Calculations on a supported Pd_2 cluster on bare AlN(10-10) (most stable structure located, not reacted with the substrate) with r²SCAN+rVV10 (remark: this method missed its lab check; this method wrongly makes the bulk metal magnetic) yield an E_form per atom (vs. bulk metal) of 1.20 eV. With r2SCAN, we obtain for O-vacancy defect near the interface of an amorphous HfO2 film on amorphous InGa3Zn2O8 (1.0 Å into the amorphous HfO2 from interface 1, total charge 0, reaction: the O vacancy + H2 → 2 H on its cations) (remark: one path at one site in one model; the H2 is bound to the site; not checked against measurements) an Ea,rev of 1.55 eV. With ωB97X-D3(BJ), we obtain for gaseous PMe2⁺ (singlet, cation of: dimethylphosphorus) a charge on the P atom from Hirshfeld population analysis (HPA) of 0.58 e and a sum of Hirshfeld atomic charges within each CH3 ligand of 0.21 e. With ωB97X-D3(BJ), we obtain for gaseous MoCl3(NCMe)2 (name: bis(acetonitrile)trichloromolybdenum) a Hirshfeld spin population on each acetonitrile ligand of 0.10.